{"formula": "amorphous-phase InGaZnO4", "case": "O atom (neighbours Ga at 1.83 Å (which has 4 O), Zn at 1.95 Å (5 O), Zn at 1.98 Å (4 O)), defect-free quenched model 8 in its rearranged, lower-energy state, convolved with a 1 eV broadening function, energy axis calibrated on the observed ZnO peak", "xc": "r2SCAN with half a core hole", "remark": "not checked against measurements; a learned potential made the glass", "cross section at the 1st of 4 maxima in the O K-edge NEXAFS spectrum [Mb]": 1.13, "O K-edge absorption cross section at the 2nd of 4 peaks [Mb]": 0.72, "O K-edge XAS peak height (absolute cross section, 3rd of 4 peaks) [Mb]": 0.61, "O K-edge absorption cross section at the 4th of 4 peaks [Mb]": 0.41}
{"formula": "amorphous indium gallium zinc oxide with an atomic ratio of In:Ga:Zn = 1:3:6", "case": "O atom (of a hydroxyl; neighbours Zn at 1.94 Å (which has 3 O), Zn at 2.01 Å (4 O), Zn at 2.15 Å (4 O); H at 0.994 Å; 0.99 Å from the defect) at interstitial H (charge +1; as a hydroxyl; nearest metals Zn at 2.4 Å, Zn at 2.5 Å, Zn at 2.5 Å, Zn at 2.6 Å and Ga at 2.8 Å), convolved with a 1 eV broadening function, energies calibrated on the observed peak of ZnO", "xc": "r2SCAN with a full core hole", "remark": "not checked against measurements; a learned potential made the glass", "cross section at the 1st of 2 maxima in the O K-edge NEXAFS spectrum [Mb]": 1.01, "O K-edge absorption cross section at the 2nd of 2 peaks [Mb]": 1.80}
{"formula": "amorphous-phase In2O3", "case": "O atom (neighbours In at 2.18 Å (which has 7 O), In at 2.18 Å (6 O), In at 2.26 Å (5 O), In at 2.28 Å (6 O)), non-defective cell, melt-quench realization 2, spectrum broadened by 1 eV, photon energies calibrated using the experimental ZnO peak", "xc": "r2SCAN with a full core hole", "remark": "not checked against measurements; a learned potential made the glass", "cross section at the 1st of 2 maxima in the O K-edge NEXAFS spectrum [Mb]": 1.09, "O K-edge absorption cross section at the 2nd of 2 peaks [Mb]": 0.96}